First-principles data

LDA on r2SCAN+rVV10 geometries gives a free-standing (001) film of 6 cation layers cut from monoclinic (P21/c) ZrO2 (2×1 cell, bare, doped with 1 Zn for Zr and 1 O vacancy per 54 Å² cell, dopants in the outermost cation layer) (remark: not checked against measurements) a solution energy (taking up wurtzite ZnO and giving off monoclinic ZrO2) of -0.181 eV per Zn and a change on doping in the vacuum-level step (face near the dopants minus far face) of -0.53 eV.